Computed values

Compound	Symmetry	System	Functional	Displacement d_max of the most displaced host atom [angstrom]
P	Amm2, #38	H_i[0], cell size N_atoms = 24	r2SCAN+D3(BJ)	0.351